DFT results

La2Cu2Ga [C2/m], neutral La vacancy, 35-atom cell, from the pure elements | hybrid DFT (HSE06) (remark: doubtful: it includes the strain energy of another functional's geometry) | E_f 1.16 eV
AgCuAsO4 [I-4], neutral Li interstitial, 28-atom cell, from the pure elements | MACE-MPA-0 (machine-learned potential) | E_f -2.94 eV